DFT results

compound & symmetry & system & method & volume [A^3/atom] \\
\hline
W4Pd & Fmmm & - & r2SCAN & 15.6 \\
Ag₂AuSn₂ & P3m1 & - & PET-OMat-S (machine-learned potential) & 22.9 \\
Rb4HFBr2 & P2/m & - & r2SCAN & 32.3 \\
Mg₂SnGeO₆ & C2/m & - & r2SCAN & 10.0 \\
Mg₂EuAs₂ & P3̄m1 & - & CHGNet 0.3.0 (machine-learned potential) & 24.7 \\
LuCoIrGe₂ & I4̄m2 & -0.75% biaxial strain in the (001) plane & HSE06 & 16.1 \\
TiRu3Al2 & Cmmm & - & BEEF-vdW & 14.0 \\
Cd3PbSn2Se4Te2 & C2 & - & r2SCAN & 27.3 \\
LiZr₃ & P6₃/mmc & - & r2SCAN+SOC & 21.3 \\
Zn2InSb2 & P-3m1 & - & r2SCAN+SOC & 25.0 \\
RbPN2 & Fd-3m & - & HSE06 & 13.1 \\
BaCaF2 & R-3m & - & SCAN & 26.1 \\